When a neutral vacancy on the silicon sublattice (site 5 of 6) in C<sub>6</sub>GeSi<sub>6</sub>Sn in Cm (28-site supercell) is calculated with r²SCAN, the maximum atomic displacement in the host lattice is 1.808 Å.